| Formula | Symmetry | Functional | Bulk modulus [GPa] |
|---|---|---|---|
| WHf3S4Se4 | R3m | SevenNet-l3i5 (machine-learned potential) | 39 |